First-principles data

surface dissociation of SiO* to O* + Si* on Mo(110) precovered by silicon (16.9 atoms nm⁻²), in-plane cell area 1.12 nm² by optB88-vdW//rev-vdW-DF2 (remark: the same calculation in rev-vdW-DF2 missed its lab check on clean surfaces' barriers; the surface itself rearranges; the layer rearranges into a higher form than its reference, and a lower one may exist; the barrier may be too high, as the path starts above the reactants' lowest state) → reverse activation barrier from the separately adsorbed products 0.78 eV
reaction Ni(Me-amd)* → Ni* + Me-amd* on Al/Ni-terminated NiAl(110) precovered with 4.3 CN per nm², 0.94 nm² cell, Me-amd: N,N'-dimethylacetamidinate by r2SCAN+rVV10//rev-vdW-DF2 (remark: the same calculation in rev-vdW-DF2 missed its lab check on clean surfaces' barriers; the layer rearranges into a higher form than its reference, and a lower one may exist; the saddle has no imaginary mode on a rigid slab; the search may have missed a lower arrangement of the layer) → reverse activation barrier from the separately adsorbed products 0.82 eV
CNH* → NH* + C* on C-precovered Rh(111) (4.0 C/nm²), in-plane cell area 1.01 nm² by rev-vdW-DF2 (remark: this method missed its lab check on clean surfaces' barriers; the layer rearranges into a higher form than its reference, and a lower one may exist; the barrier may be too high, as the path starts above the reactants' lowest state) → reverse activation barrier from the separately adsorbed products 1.57 eV
reaction H2* → 2 H* on Al-terminated θ-CuAl2(001) precovered with 15.7 Al per nm², in-plane cell area 1.46 nm² by RPBE//rev-vdW-DF2 (remark: the surface itself rearranges) → reverse activation barrier from the separately adsorbed products 0.95 eV, energy of the transition state relative to the gas-phase reactant 0.83 eV, energy of the transition state less that on the clean surface, both relative to the gas 0.09 eV
RuO<sub>3</sub>* → RuO<sub>2</sub>* + O* on Ru(0001) precovered with 15.7 Si/nm², in-plane cell area 1.02 nm² by RPBE//rev-vdW-DF2 (remark: the barrier may be far too high, as the path may not begin at the reactant's lowest pose; the layer is metastable; only an estimate, as no saddle converged) → reverse activation barrier from the separately adsorbed products 1.30 eV, energy of the transition state relative to the gas-phase reactant -4.22 eV, energy of the transition state less that on the clean surface, both relative to the gas -1.13 eV
the reaction SiH4* → SiH3* + H* on Si-terminated tetragonal MoSi2(112) precovered with 4.0 N(CH3)2 per nm², 1.24 nm² cell by optB88-vdW//rev-vdW-DF2 (remark: the same calculation in rev-vdW-DF2 missed its lab check on clean surfaces' barriers; an adsorbed state may be short-lived; the saddle has no imaginary mode on a rigid slab) → reverse activation barrier from the separately adsorbed products 1.44 eV
elementary step SiH<sub>2</sub>Cl<sub>2</sub>* → SiH<sub>2</sub>Cl* + Cl* over Co/Si-terminated CoSi(100) with 20.5 Co adatoms per nm², in-plane cell area 1.17 nm² by RPBE//rev-vdW-DF2 (remark: an adsorbed state may be short-lived; the saddle is mainly another motion than the bond's breaking; further bonds break past the saddle) → reverse activation barrier from the separately adsorbed products 2.25 eV